DFT results

Q: What does r2SCAN+D3(BJ)-ATM give for CaGaBSnO6 in No. 146 (remark: doubtful: it includes the strain energy of another functional's geometry)?
A: The ΔH_mix relative to CaB2SnO6 (R-3) and CaGa2SnO6 (R-3) is 128.3 meV/atom.